Computed values

DFT-r2SCAN predicts that Ti2Fe2RhCuAl2 (space group P-4m2) (remark: doubtful: it includes the strain energy of another functional's geometry) has a formation energy per atom of -0.46 eV atom⁻¹.
DFT-r2SCAN predicts that Sr2AgO2I (space group R-3m) has an elastic constant C33 of 86.12 GPa, an elastic constant C44 of 14.56 GPa, a νH of 0.331, a polycrystalline P-wave velocity of 3.905 km/s, a vt (polycrystal) of 1.961 km/s and an elastic Debye temperature θD of 224.1 K.
N12 predicts that CdSc2Zr (space group P4/mmm) has a volume per atom of 22.2 Å³ per atom.
DFT-PBEsol gives Al2Ga2S5Se (space group C2) a hole effective mass (harmonic mean over directions) of 0.610 m_e.
MGGAC gives YNiGe (space group P6_3/mmc) a N(E) within ~0.2 eV of EF of 0.836 states/eV per atom.
mBEEF gives KS3 (space group C2) a formation energy per atom of -0.61 eV atom⁻¹.
LAK gives Rb2AgF5 (space group P4/mmm) (-1% [100] uniaxial strain) a N(E) within ~0.2 eV of EF of 0.620 states/eV per atom.
DFT-PBEsol predicts that MnPt2Sn (space group Fm-3m) has a calculated band-gap energy of 0.00 eV.